First-principles data

Q: What does one-shot HSE06 on r2SCAN+rVV10 orbitals and geometries give for an M-phase (P21/c) Hf<sub>0.5</sub>Zr<sub>0.5</sub>O<sub>2</sub> (-111) film with 6 layers of metal ions and vacuum on both sides (Hf/Zr alternating planes, bare surfaces, 1 Be_Hf and 1 V_O per 44 Å² cell, dopants in the central layers) (remark: not checked against measurements)?
A: The energy of solution per Be ion, wurtzite BeO taken up, monoclinic HfO<sub>2</sub> given off is 2.974 eV per Be.